ordered In0.2Ga0.8P (Imm2), under uniaxial strain of +3% in the [100] direction / PBE0@PBE / calculated smallest direct gap 2.425 eV